Computed values

Crystal	Symmetry	Functional	Largest single-site spin moment (m$_{max}$) [μ_B]
tetragonal Rb$_2$Mn$_3$O$_7$	P-42$_1$m	PBE+U	4.480
cubic Sc$_{11}$Mn$_3$Os	Fm-3m	GGA-PBE	2.660